Computed values

formula  space group  theory  bulk modulus [GPa]
TcH3C2O2Cl2  P-1  r2SCAN+rVV10  14
FeIr3  Pm-3m  DFT-r2SCAN  307